First-principles data

At the HSE06 level, W on Ga's site with added F near the interface of amorphous Al2O3 on amorphous InGaZnO4 (0.5 Å into the amorphous InGaZnO4 from interface 1) (remark: one site in one model; includes a wider rearrangement of the stack; not checked against measurements) shows a fluorine binding energy with respect to interstitial F 6.3 Å into amorphous InGaZnO4 (positive = bound), Fermi level at the valence-band maximum of amorphous InGaZnO4 of -2.27 eV, an Eb (positive if bound) vs. interstitial F 6.3 Å into amorphous InGaZnO4, EF at mid-gap of amorphous InGaZnO4 of 0.35 eV and an E_bind (> 0 if bound) relative to interstitial F 6.3 Å into amorphous InGaZnO4, EF at CBM (a-InGaZnO4) of 0.49 eV.